Task: estimate the harmonic transition-state theory on r²SCAN+rVV10//rev-vdW-DF2 result for the step NH3* + Br* → NH2* + HBr* on TaSi2(10-12) with Si termination (remark: the same calculation in rev-vdW-DF2 missed its lab check on barriers).
Answer: common logarithm of the rate constant of the forward reaction in s⁻¹ per site, at 200 °C and unit coverages -1.0, common logarithm of the rate constant of the forward reaction in s⁻¹ per site, at 300 °C and unit coverages 1.5, common logarithm of the rate constant of the forward reaction in s⁻¹ per site, at 400 °C and unit coverages 3.2 and log10 of the reverse rate constant in s⁻¹ at 300 °C, per site at unit coverages 7.8

Q: What does harmonic transition-state theory on optB88-vdW//rev-vdW-DF2 give for the reaction Ti(CH3CH(CH3)O)(NH3)* → Ti(CH3CH(CH3)OH)(NH2)* on N/Ti-terminated TiN(100) (remark: the same calculation in rev-vdW-DF2 missed its lab check on barriers; a reactant or product has no intact minimum)?
A: The log₁₀ of the forward rate constant kf (s⁻¹) at 200 °C is -0.6, the log₁₀ of the forward rate constant kf (s⁻¹) at 300 °C is 1.6 and the log₁₀ of the forward rate constant kf (s⁻¹) at 400 °C is 3.2.

Q: What does harmonic transition-state theory on RPBE//rev-vdW-DF2 give for the reaction C2H5* → CH3CH* + H* on Al-terminated Al3Ti(110)?
A: The log₁₀ of the forward rate constant kf (s⁻¹) at 200 °C is -0.8, the log₁₀ of the forward rate constant kf (s⁻¹) at 300 °C is 1.5, the log₁₀ of the forward rate constant kf (s⁻¹) at 400 °C is 3.1 and the log10 of the reverse rate constant in s⁻¹ at 300 °C, per site at unit coverages is 6.2.

Q: What does harmonic transition-state theory on optB88-vdW//rev-vdW-DF2 give for the splitting of surface-bound SiCl4 into adsorbed SiCl3 and one chlorine adatom on the silicon-terminated (111) face of C54-structure TiSi2 precovered with 8.8 extra silicon atoms per square nanometer (surface cell area 1.36 nm²) (remark: the same calculation in rev-vdW-DF2 missed its lab check on clean surfaces' barriers; DFT didn't follow the whole path)?
A: The log₁₀ of the forward rate constant kf (s⁻¹) at 200 °C is 5.4, the log₁₀ of the forward rate constant kf (s⁻¹) at 300 °C is 6.6, the log₁₀ of the forward rate constant kf (s⁻¹) at 400 °C is 7.4, the log10 of the reverse rate constant in s⁻¹ at 300 °C, per site at unit coverages is 1.4 and the log10 of the reactive uptake coefficient per gas-surface collision at T = 300 °C is -5.1.

Task: estimate the harmonic transition-state theory on r²SCAN+rVV10//rev-vdW-DF2 result for AlF3(ads) → AlF2(ads) + F(ads) on the Ru(0001) surface (remark: the same calculation in rev-vdW-DF2 missed its lab check on barriers).
Answer: log₁₀ of the forward rate constant kf (s⁻¹) at 200 °C 2.3, log₁₀ of the forward rate constant kf (s⁻¹) at 300 °C 4.3, log₁₀ of the forward rate constant kf (s⁻¹) at 400 °C 5.7, log10 of the reverse rate constant in s⁻¹ at 300 °C, per site at unit coverages 11.6 and log10 of the reactive uptake coefficient per gas-surface collision at T = 300 °C 0.0

Q: What does harmonic transition-state theory on optB88-vdW//rev-vdW-DF2 give for the reaction Mo((CH3)3CN)2(N(CH3)2)* → Mo((CH3)3CN)(N(CH3)2)* + (CH3)3CN* on Si-terminated tetragonal MoSi2(112) (remark: the same calculation in rev-vdW-DF2 missed its lab check on barriers; a lower path, on which other bonds change too, may exist)?
A: The log₁₀ of the forward rate constant kf (s⁻¹) at 200 °C is 2.3, the log₁₀ of the forward rate constant kf (s⁻¹) at 300 °C is 4.3, the log₁₀ of the forward rate constant kf (s⁻¹) at 400 °C is 5.7 and the log10 of the reverse rate constant in s⁻¹ at 300 °C, per site at unit coverages is -4.0.

Task: estimate the harmonic transition-state theory on RPBE//rev-vdW-DF2 result for the reaction Mo(CO)* → Mo* + CO* on Mo(321).
Answer: log₁₀ of the forward rate constant kf (s⁻¹) at 200 °C 12.4, log₁₀ of the forward rate constant kf (s⁻¹) at 300 °C 12.6, log₁₀ of the forward rate constant kf (s⁻¹) at 400 °C 12.8 and log10 of the reverse rate constant in s⁻¹ at 300 °C, per site at unit coverages 12.6

Q: What does harmonic transition-state theory on r²SCAN+rVV10//rev-vdW-DF2 give for cyclo[CCHCH(O)CHCHCH]* → cyclo[CCCH(O)CHCHCH]* + H* on Ir(211) (remark: the same calculation in rev-vdW-DF2 missed its lab check on barriers)?
A: The log₁₀ of the forward rate constant kf (s⁻¹) at 200 °C is 11.0, the log₁₀ of the forward rate constant kf (s⁻¹) at 300 °C is 11.4, the log₁₀ of the forward rate constant kf (s⁻¹) at 400 °C is 11.7 and the log10 of the reverse rate constant in s⁻¹ at 300 °C, per site at unit coverages is 5.0.

Q: What does harmonic transition-state theory on optB88-vdW//rev-vdW-DF2 give for Ta(NH2)F3* dissociation to Ta(NH)F3* + H* over ε-TaN(10-11) with N termination (remark: the same calculation in rev-vdW-DF2 missed its lab check on barriers)?
A: The log₁₀ of the forward rate constant kf (s⁻¹) at 200 °C is 2.5, the log₁₀ of the forward rate constant kf (s⁻¹) at 300 °C is 4.3, the log₁₀ of the forward rate constant kf (s⁻¹) at 400 °C is 5.6 and the log10 of the reverse rate constant in s⁻¹ at 300 °C, per site at unit coverages is -6.4.

Task: estimate the harmonic transition-state theory on r²SCAN+rVV10//rev-vdW-DF2 result for the reaction SiCl4* → SiCl3* + Cl* on Ni/Si-terminated NiSi(111) (remark: the same calculation in rev-vdW-DF2 missed its lab check on barriers).
Answer: log₁₀ of the forward rate constant kf (s⁻¹) at 200 °C 6.0, log₁₀ of the forward rate constant kf (s⁻¹) at 300 °C 7.1, log₁₀ of the forward rate constant kf (s⁻¹) at 400 °C 7.9, log10 of the reverse rate constant in s⁻¹ at 300 °C, per site at unit coverages -7.5 and log10 of the reactive uptake coefficient per gas-surface collision at T = 300 °C -5.2

Task: estimate the harmonic transition-state theory on r²SCAN+rVV10//rev-vdW-DF2 result for surface decomposition of SiCl3* to SiCl2* + Cl* on the Si termination of NiSi2(111) (remark: the same calculation in rev-vdW-DF2 missed its lab check on barriers).
Answer: log₁₀ of the forward rate constant kf (s⁻¹) at 200 °C 1.8, log₁₀ of the forward rate constant kf (s⁻¹) at 300 °C 3.7, log₁₀ of the forward rate constant kf (s⁻¹) at 400 °C 5.0 and log10 of the reverse rate constant in s⁻¹ at 300 °C, per site at unit coverages 4.6

Task: estimate the harmonic transition-state theory on optB88-vdW//rev-vdW-DF2 result for the reaction Si(CH3)2(N(C(CH3)(NCH(CH3)2))(CH(CH3)2))* → Si(CH3)(N(C(CH3)(NCH(CH3)2))(CH(CH3)2))* + CH3* on Cu(111) (remark: the same calculation in rev-vdW-DF2 missed its lab check on barriers; a lower path, on which other bonds change too, may exist; the barrier may be too low, as DFT didn't follow the whole path).
Answer: log₁₀ of the forward rate constant kf (s⁻¹) at 200 °C -3.4, log₁₀ of the forward rate constant kf (s⁻¹) at 300 °C -0.5, log₁₀ of the forward rate constant kf (s⁻¹) at 400 °C 1.5 and log10 of the reverse rate constant in s⁻¹ at 300 °C, per site at unit coverages 5.7

Task: estimate the harmonic transition-state theory on optB88-vdW//rev-vdW-DF2 result for the *Al(N(CH3)2)3 + *RhCl(CO)2 → *Al(N(CH3)2)3Cl + *Rh(CO)2 step over the Al–Rh-terminated RhAl (110) facet (remark: the same calculation in rev-vdW-DF2 missed its lab check on barriers).
Answer: common logarithm of the rate constant of the forward reaction in s⁻¹ per site, at 200 °C and unit coverages 0.9, common logarithm of the rate constant of the forward reaction in s⁻¹ per site, at 300 °C and unit coverages 3.0, common logarithm of the rate constant of the forward reaction in s⁻¹ per site, at 400 °C and unit coverages 4.5 and log10 of the reverse rate constant in s⁻¹ at 300 °C, per site at unit coverages 0.2

Q: What does harmonic transition-state theory on RPBE//rev-vdW-DF2 give for the reaction Al(MeCp)I* → Al(MeCp)* + I* on Al/Sc-terminated Al3Sc(111) (remark: an adsorbate has partly split)?
A: The log₁₀ of the forward rate constant kf (s⁻¹) at 200 °C is 12.4, the log₁₀ of the forward rate constant kf (s⁻¹) at 300 °C is 12.4 and the log₁₀ of the forward rate constant kf (s⁻¹) at 400 °C is 12.4.

Task: estimate the harmonic transition-state theory on r²SCAN+rVV10//rev-vdW-DF2 result for the reaction NbH3Cp2* + H* → NbH3(Cp)* + CpH* on Si-terminated NbSi2(10-12) (remark: the same calculation in rev-vdW-DF2 missed its lab check on barriers; the saddle is only one stage's, and another may be higher; the barrier may be far too high, as the path may not begin at the reactant's lowest pose; DFT didn't follow the whole path).
Answer: common logarithm of the rate constant of the forward reaction in s⁻¹ per site, at 200 °C and unit coverages -4.0, common logarithm of the rate constant of the forward reaction in s⁻¹ per site, at 300 °C and unit coverages -1.2 and common logarithm of the rate constant of the forward reaction in s⁻¹ per site, at 400 °C and unit coverages 0.7

Task: estimate the harmonic transition-state theory on optB88-vdW//rev-vdW-DF2 result for the dissociation of cyclo[CH(SiCl2)CHCHCHCH]* into cyclo[CH(SiCl)CHCHCHCH]* and Cl* on the Si-terminated (011) surface of MnP-type RhSi (axes b < a < c) (remark: the same calculation in rev-vdW-DF2 missed its lab check on barriers).
Answer: log₁₀ of the forward rate constant kf (s⁻¹) at 200 °C 8.4, log₁₀ of the forward rate constant kf (s⁻¹) at 300 °C 9.2, log₁₀ of the forward rate constant kf (s⁻¹) at 400 °C 9.7 and log10 of the reverse rate constant in s⁻¹ at 300 °C, per site at unit coverages 9.4